formula, case, method, remark, result
aqueous-phase hydrolysis of the Ge-O linkage by water in the Ge(OH)3-OGe(OH)3 cluster representing GeO2, "4 further explicit waters, in pure water, associative path", LC-ωPBE-D3(BJ)/SMD//B3LYP-D4, this method missed its lab check, "Gibbs energy of the reactant complex relative to the separated reactants (25 °C) 12.9 kJ/mol; Gibbs energy of the first intermediate relative to the separated reactants (adduct, 25 °C) 30.2 kJ/mol; Gibbs energy of the second intermediate relative to the separated reactants (adduct, 25 °C) 57.9 kJ/mol; Gibbs energy of the third intermediate relative to the separated reactants (adduct, 25 °C) 39.8 kJ/mol; Gibbs energy of the product complex relative to the separated reactants (25 °C) 14.9 kJ/mol"
cleavage of surface-bound SiF into adsorbed F and Si atoms on the Co/Si-terminated (110) facet of CoSi2, -, r²SCAN+rVV10//rev-vdW-DF2, the same calculation in rev-vdW-DF2 missed its lab check, activation barrier from the adsorbed reactant 1.81 eV
gaseous Se(CF3)2, name: bis(trifluoromethyl)selenium, binary-encounter-Bethe (BEB) theory on G0W0 levels//ωB97X-D3(BJ), not checked against measurements, total electron-impact ionization cross section at 100 eV 13.2 Å²; total electron-impact ionization cross section at 200 eV 11.8 Å²; total electron-impact ionization cross section at 500 eV 7.71 Å²; total electron-impact ionization cross section at 1000 eV 4.88 Å²
α-cristobalite SiO2(101) surface with 2.4 OSi(CH3)3 and 2.4 OH groups per nm², "C atom (in a molecule with no bond to the surface; bonded to 3 H and N; one of 8 alike) of intact adsorbed Zr(NMe2)4, coverage 0.61 per nm²", r²SCAN ΔSCF on r²SCAN+rVV10 geometries, "its lab check passed, but had no case like this; one of several forms of this termination", "core-level C 1s binding energy (from the vacuum level of the adsorbate-free surface, calibrated to one measured line) 290.10 eV"
the gas-phase ligand exchange Sc(N(CH3)2)3 + Zn(C2H5)2 → Sc(N(CH3)2)2(C2H5) + Zn(N(CH3)2)(C2H5), -, ωB97X-D3(BJ), -, Sc-N distance (reacting bond in the first reactant) 2.00 Å; Sc-N Mayer bond order (reacting bond in the first reactant) 0.88; Hirshfeld charge on the Sc in the first reactant 0.68 e; Zn-C distance (reacting bond in the second reactant) 1.96 Å; Zn-C Mayer bond order (reacting bond in the second reactant) 0.97; Hirshfeld charge on the Zn in the second reactant 0.48 e
AlN, "O interstitial, net spin 1 μB at charge +1 and 0 μB at charge 0", HSE06, the same atoms are lower as another defect; such energies were too low in their lab check, vertical emission energy if radiative (electron capture at charge +1) 3.18 eV; vertical photoionization energy (hole release from charge +1) 2.42 eV
bare (111)-oriented iridium surface, "surface Ir atom (bonded to 9 Ir, and to Cl and Nb of the adsorbate; 0.1 Å above the adsorbate-free surface's top heavy atom; one of 2 alike) beside intact adsorbed NbCl5, coverage 0.98 per nm²", RPBE ΔSCF on r²SCAN+rVV10 geometries, "its lab check passed, but had no case like this", "core-level Ir 4f7/2 binding energy (from the Fermi level, calibrated to one measured line) 60.56 eV; core-level Ir 4f7/2 binding-energy shift (relative to the substrate's own line) -0.25 eV"
clean rutile GeO2(110) slab, "ordered monolayer of the sulfonic acid C18H38O3S (R-SO3H → RSO3* + H*, R = octadecyl, H* on a surface anion)", rev-vdW-DF2, "not checked against measurements; sensitive to the slab's thickness; a small difference, which magnifies errors", "reaction energy per added molecule (on going from 2.80 to 3.74 per nm², negative if favourable) -2.4 eV"